antipolar orthorhombic (Pbca) HfO$_2$ doped with 6.25 cat.% Yb, charge-compensated by oxygen vacancies on 1.56% of the O sites, 0 GPa, Hf$_{30}$Yb$_2$O$_{63}$ quasirandom supercell, single configuration | r2SCAN+rVV10 | mean atomic charge of Yb from Bader analysis: 2.20 e | mean atomic charge of Hf from Bader analysis: 2.73 e | mean atomic charge of O from Bader analysis: -1.37 e
tetragonal (P42/nmc) ZrO2 with Yb on 6.25% of the cation sites and compensating vacancies on 1.56% of the O sites, stress-free, one quasi-random Zr30Yb2O63 cell | r2SCAN+rVV10 | mean atomic charge of Yb from Bader analysis: 2.24 e | mean atomic charge of Zr from Bader analysis: 2.70 e | mean atomic charge of O from Bader analysis: -1.35 e